First-principles data

Compound & System & Theory & Remark & Result \\
\hline
Ga$_2$O$_3$ in the amorphous state & Ga atom (bonded to 5 O; 2.54 Å from the defect) at interstitial H (charge -1; as a hydroxyl; nearest metals Ga at 2.4 Å, Ga at 2.4 Å, Ga at 2.5 Å, Ga at 2.8 Å and Ga at 3.2 Å) & HSE06 on r2SCAN geometries & such values missed their lab check; a learned potential made the glass; metals trap two of the electrons, and in HSE06 such forms are almost never as stable as charge +1; includes a lasting rearrangement of the glass & C_Q(⁷¹Ga) 14.6 MHz \\
amorphous InGaZnO4 (cooled at 270 K/ps) & Ga atom (neighbours O at 1.89, 1.92, 1.95 and 2.01 Å; H at 1.67 Å; nearest metal Ga at 3.00 Å; 1.67 Å from the defect) at interstitial H (charge -1; as H on metal; nearest metals Ga at 1.7 Å, Zn at 1.8 Å, Zn at 2.6 Å, In at 3.0 Å and Ga at 3.1 Å) & HSE06 on r2SCAN geometries & such values missed their lab check; a learned potential made the glass; usually not the lowest form at this charge & C_Q(⁷¹Ga) 20.1 MHz; electric field gradient asymmetry parameter 0.63 \\
amorphous In-Ga-Zn oxide (In:Ga:Zn = 2:2:1) & Ga atom (with a share of the trapped electrons; neighbours O at 1.84, 1.92 and 2.02 Å; nearest metal In at 2.64 Å; 3.41 Å from the defect) at interstitial H (charge -1; as a hydroxyl; nearest metals Ga at 2.7 Å, In at 2.7 Å, In at 2.8 Å, In at 2.9 Å and In at 3.1 Å) & HSE06 on r2SCAN geometries & such values missed their lab check; a learned potential made the glass; metals trap two of the electrons, and in HSE06 such forms are almost never as stable as charge +1; the sign means little, as η is near 1 & C_Q(⁷¹Ga) 27.1 MHz; electric field gradient asymmetry parameter 0.88 \\
amorphous InGaO_x (In/Ga = 1/5) & Ga atom (bonded to 5 O; 3.72 Å from the defect) at an O vacancy holding one H (charge -1; as H on metal; the missing O was bonded to 3 Ga; nearest metals Ga at 2.1 Å, Ga at 2.2 Å, Ga at 2.3 Å, Ga at 3.1 Å and Ga at 3.7 Å) & HSE06 on r2SCAN geometries & such values missed their lab check; a learned potential made the glass; metals trap two of the electrons, and in HSE06 such forms are almost never as stable as charge +1; includes a lasting rearrangement of the glass & C_Q(⁷¹Ga) -19.1 MHz \\
amorphous In-Ga-Zn-O (In:Ga:Zn = 1:3:2) & Ga atom (neighbours O at 1.81, 1.81, 1.85 and 1.94 Å; nearest metal Ga at 2.99 Å; 1.97 Å from the defect) at an O vacancy (charge +2; the missing O was bonded to 2 In and 1 Ga; nearest metals Ga at 2.0 Å, Ga at 2.4 Å, In at 2.4 Å, In at 3.0 Å and Ga at 3.0 Å) & LAK on r2SCAN geometries & such values missed their lab check; a learned potential made the glass; includes a lasting rearrangement of the glass & C_Q(⁷¹Ga) 18.7 MHz; electric field gradient asymmetry parameter 0.33 \\
amorphous In-Ga-Zn-O (In:Ga:Zn = 1:1:2) & Ga atom (bonded to 4 O; 1.94 Å from the defect) at an O vacancy (charge +2; the missing O was bonded to 2 Ga and 1 Zn; nearest metals Ga at 1.7 Å, Zn at 1.9 Å, Ga at 1.9 Å, Zn at 3.3 Å and In at 3.3 Å) & LAK on r2SCAN geometries & such values missed their lab check; a learned potential made the glass; the structure isn't a minimum in HSE06; includes a lasting rearrangement of the glass & C_Q(⁷¹Ga) 12.4 MHz \\
amorphous Ga-Zn oxide (Ga:Zn = 1:2) & Ga atom (neighbours O at 1.87, 1.88 and 1.91 Å; H at 1.52 Å; nearest metal Ga at 3.01 Å; 1.52 Å from the defect) at interstitial H (charge -1; as H on metal; nearest metals Ga at 1.5 Å, Zn at 2.2 Å, Zn at 2.3 Å, Zn at 2.9 Å and Zn at 3.4 Å) & DFT (r2SCAN) & such values missed their lab check; a learned potential made the glass; usually not the lowest form at this charge & C_Q(⁷¹Ga) -28.9 MHz; electric field gradient asymmetry parameter 0.51 \\
amorphous InGaO_x (In/Ga = 1/1) & Ga atom (bonded to 4 O; 3.78 Å from the defect) at an O vacancy holding one H (charge +1; as H on metal; the missing O was bonded to 3 In; nearest metals In at 2.0 Å, In at 2.2 Å, In at 2.5 Å, Ga at 3.4 Å and In at 3.4 Å) & HSE06 on r2SCAN geometries & such values missed their lab check; a learned potential made the glass & C_Q(⁷¹Ga) 34.7 MHz \\
amorphous In-Ga-Zn-O (In:Ga:Zn = 4:2:3) & Ga atom (bonded to 5 O; to 4 O without the defect; 3.23 Å from the defect) at an O vacancy holding one H (charge -1; as H on metal; the missing O was bonded to 3 In and 1 Zn; nearest metals In at 2.2 Å, In at 2.2 Å, Zn at 2.3 Å, In at 2.3 Å and Ga at 3.2 Å) & HSE06 on r2SCAN geometries & such values missed their lab check; a learned potential made the glass; it may ionize in a larger cell; metals trap two of the electrons, and in HSE06 such forms are almost never as stable as charge +1 & C_Q(⁷¹Ga) 18.0 MHz \\
amorphous In-Ga-Zn oxide (In:Ga:Zn = 2:3:1) & Ga atom (bonded to 4 O; to 5 O without the defect; 2.52 Å from the defect) at an O vacancy holding two H (charge 0; as two H on metals; the missing O was bonded to 1 In and 2 Ga; nearest metals Ga at 1.8 Å, In at 2.1 Å, Ga at 2.5 Å, Zn at 3.3 Å and Ga at 3.4 Å) & HSE06 on r2SCAN geometries & such values missed their lab check; a learned potential made the glass & C_Q(⁷¹Ga) 13.7 MHz \\
amorphous GaZnO_x (Ga/Zn = 5/1) & Ga atom (bonded to 5 O; 3.84 Å from the defect) at an O vacancy holding two H (charge +2; as one H on metal and a hydroxyl; the missing O was bonded to 2 Ga and 2 Zn; nearest metals Ga at 1.8 Å, Zn at 2.2 Å, Ga at 2.3 Å, Zn at 2.5 Å and Ga at 3.2 Å) & HSE06 on r2SCAN geometries & such values missed their lab check; a learned potential made the glass & C_Q(⁷¹Ga) -25.5 MHz \\
amorphous In-Ga-Zn oxide (In:Ga:Zn = 1:2:1) & Ga atom (neighbours O at 1.86, 1.87, 1.88 and 1.93 Å; nearest metal Ga at 2.89 Å; 2.59 Å from the defect) at an O vacancy (charge +2; the missing O was bonded to 1 In and 2 Ga; nearest metals Ga at 2.0 Å, In at 2.4 Å, Ga at 2.6 Å, Zn at 2.6 Å and In at 3.2 Å) & HSE06 on r2SCAN geometries & such values missed their lab check; a learned potential made the glass; includes a lasting rearrangement of the glass & C_Q(⁷¹Ga) 29.6 MHz; electric field gradient asymmetry parameter 0.76 \\